DFT results

formula; space group; case; theory; result; measured
Nb3Mn8Al; P3m1; -1% biaxial strain in the (0001) plane; DFT-PBE; "a-axis length 4.717 Å; c-axis length 7.931 Å; volumetric mass density 8.097 g cm⁻³; ⟨dNN⟩ 2.460 Å; shortest bond length from Al to its first coordination sphere 2.765 Å; longest Al–neighbour distance in the first coordination sphere 2.882 Å"; -
ordered Ga0.75Al0.25As; Pm; +2% biaxial strain in the (001) plane; DFT-PBEsol; "a-axis length 7.079 Å; length of lattice vector b 4.095 Å; c-axis length 13.10 Å; volumetric mass density 4.688 g cm⁻³; ⟨dNN⟩ 2.476 Å; shortest bond length from As to its first coordination sphere 2.472 Å"; -
TaMoSn2S8; Pmm2; -; r2SCAN+D3(BJ); "a-axis length 3.422 Å; length of lattice vector b 12.04 Å; c-axis length 6.160 Å; volumetric mass density 5.044 g cm⁻³; ⟨dNN⟩ 2.472 Å; shortest bond length from Ta to its first coordination sphere 2.465 Å"; -
Zr3CN; R-3; -1% biaxial strain in the (0001) plane; DFT-PBEsol; "a-axis length 5.595 Å; c-axis length 15.91 Å; volumetric mass density 6.924 g cm⁻³; ⟨dNN⟩ 2.258 Å; shortest bond length from C to its first coordination sphere 2.266 Å; longest C–neighbour distance in the first coordination sphere 2.306 Å"; -
AlCu; P-6m2; +1% uniaxial strain along [1-100]; DFT-PBEsol; "a-axis length 2.776 Å; c-axis length 4.039 Å; volumetric mass density 5.621 g cm⁻³; ⟨dNN⟩ 2.572 Å; shortest bond length from Al to its first coordination sphere 2.572 Å; longest Al–neighbour distance in the first coordination sphere 2.776 Å"; unstrained AlCu (η, C2/m): density 5.31 g/cm³
In3Al3N5P; P3m1; -; DFT-r2SCAN; "a-axis length 3.440 Å; c-axis length 16.89 Å; volumetric mass density 5.050 g cm⁻³; ⟨dNN⟩ 2.003 Å; shortest bond length from N to its first coordination sphere 1.858 Å; longest N–neighbour distance in the first coordination sphere 2.194 Å"; -
ordered Cd0.5Zn0.5MnTe2; Cm; +2% biaxial strain in the (001) plane; DFT-PBEsol; "a-axis length 14.90 Å; length of lattice vector b 4.523 Å; c-axis length 7.564 Å; volumetric mass density 5.307 g cm⁻³; ⟨dNN⟩ 2.695 Å; shortest bond length from Cd to its first coordination sphere 2.815 Å"; -
TiMoN2; P-3m1; +0.5% biaxial strain in the (0001) plane; DFT-PBE; "a-axis length 2.879 Å; c-axis length 5.556 Å; volumetric mass density 7.157 g cm⁻³; ⟨dNN⟩ 2.151 Å; shortest bond length from Ti to its first coordination sphere 2.135 Å; longest Ti–neighbour distance in the first coordination sphere 2.135 Å"; -
CaF2; Fm-3m; -; DFT-PBEsol; "a-axis length 5.412 Å; volumetric mass density 3.271 g cm⁻³; ⟨dNN⟩ 2.344 Å"; a = 5.463 Å (fluorite), density 3.186 g/cm³ (fluorite, from X-ray cell)
Gd3Ag2ZnGa8; Immm; -; PBE+U; "a-axis length 4.352 Å; length of lattice vector b 9.523 Å; c-axis length 13.13 Å"; -
Al4P2AsSb; Pmm2; -1.5% uniaxial strain along [001]; DFT-PBEsol; "a-axis length 4.046 Å; length of lattice vector b 8.102 Å; c-axis length 5.597 Å; volumetric mass density 3.318 g cm⁻³; ⟨dNN⟩ 2.431 Å; shortest bond length from Al to its first coordination sphere 2.401 Å"; -
Ag3Cu2NiSn2; Pmm2; -1.5% biaxial strain in the (001) plane; DFT-r2SCAN; "a-axis length 4.434 Å; length of lattice vector b 5.622 Å; c-axis length 5.176 Å; volumetric mass density 9.610 g cm⁻³; ⟨dNN⟩ 2.695 Å; strain component in the direction normal to (001) 2.272 %"; -